Calculated properties

formula; symmetry; case; theory; remark; typical nearest-neighbor distance d(Br–Br) [angstrom]; typical nearest-neighbor distance from Br to Al [angstrom]; typical nearest-neighbor distance d(Al–Al) [angstrom]
Al; Fm-3m, #225; Br randomly substituted for Al, 2.9 defects per 100 lattice sites; PBEsol; many defects may have changed form on relaxing; 4.52; 2.63; 2.79